Simulation summary

According to r2SCAN, a neutral S monovacancy (V_S) in 2H-LiTaS2 has a change of the net moment by a vacancy of 0.00 μB.